DFT results

formula & space group & case & theory & remark & result & expt. \\
\hline
orthorhombic MnGeO3 & Cmcm & - & DFT-PBEsol & not the ground state & formation energy from the elements -1.52 eV atom⁻¹ & - \\
tetragonal Al6AuAgTi8 & I4/mmm & - & MACE-MPA-0 (machine-learned potential) & without LO-TO splitting & highest Γ-point phonon frequency 305 1/cm & - \\
monoclinic ordered Si1.5Ge0.5C3 & Cm & +2.4% [100] uniaxial strain, lateral dimensions fixed & DFT-HSE06 & - & theoretical bandgap 1.15 eV & - \\
rhombohedral GdKTe2 & R-3m & ε_[1-100] = +1%, uniaxial & DFT-PBEsol & doubtful: the result may have an error that comes from the set-up or the analysis & hole conductivity effective mass (directional harmonic mean) 0.296 mₑ & - \\
2H-SiC & P63mc & from an initial WZ structure & r²SCAN-L & - & formation energy from the elements -0.30 eV atom⁻¹ & SiC (phase not stated): formation enthalpy = -65 kJ/mol (298 K) \\
rhombohedral Al3Ga3ScSb7 & R3m & - & DFT-HSE06 & - & theoretical bandgap 1.03 eV & - \\
Ti4InSiC2 & P-6m2 & - & DFT-r2SCAN & - & a-axis lattice constant 3.093 Å; length of lattice vector c 13.45 Å; density ρ 5.339 g cm⁻³; avg. NN distance r_NN 2.298 Å & - \\
cubic SnCuNi2 & Fm-3m & ε_[110] = +3%, uniaxial & HSE03 & - & theoretical bandgap 0.00 eV & - \\
La2S2HF & Ama2 & - & AM05 & doubtful: it includes the strain energy of another functional's geometry & formation energy from the elements -2.39 eV atom⁻¹ & - \\
monoclinic ZnHg2Cd3Te6 & Cm & (001) biaxial strain, ε = +3% & DFT-r2SCAN & - & a-axis lattice constant 20.57 Å; cell length b 4.726 Å; length of lattice vector c 8.998 Å; density ρ 6.135 g cm⁻³; avg. NN distance r_NN 2.801 Å; smallest first-neighbour distance of zinc 2.676 Å & - \\
tetragonal ZrNbSi2Bi2 & P4mm & +2.4% [001] uniaxial strain, lateral dimensions fixed & DFT-r2SCAN & - & avg. NN distance r_NN 2.805 Å; smallest first-neighbour distance of silicon 2.665 Å; first-shell Si bond distance (max.) 2.830 Å & - \\
tetragonal Al2IrCoBe8 & P-4m2 & ε_[100] = +0.5%, uniaxial & DFT-HSE06 & doubtful: the k-points may have missed a band edge, or a crossing of bands & theoretical bandgap 0.71 eV & - \\